{"formula": "H at the Ru(0001)/O-terminated α-quartz SiO2(0001) coincidence interface", "case": "lowest-energy interstitial site, 1 solute per 0.82 nm², 13:4 surface-cell coincidence, twist 13.9°, SiO2 strain -0.9% and -0.9%", "xc": "r²SCAN", "remark": "not checked against measurements; an idealized interface, with no sites tried inside the SiO2; includes a shift of the silica, which depends on the coverage", "energy change on moving the solute from an interstitial site in bulk Ru to the segregation site [eV]": -1.33}